| compound | symmetry | case | functional | result |
|---|---|---|---|---|
| palladium(II) selenite | No. 62 | at a temperature of 300 K | r2SCAN | median free path of the heat carriers 36 nm; median velocity of the phonons responsible for heat conduction 2.4 km s⁻¹; median relaxation time τ of the heat carriers 14 ps |
| Ba3SrMg4F16 | No. 8 | - | r2SCAN | maximum effective transverse piezoelectric coefficient e_31,f 1.34 C/m2; maximum harvesting FOM (e_31,f)²/(ε_0ε_r) 11.6 GPa |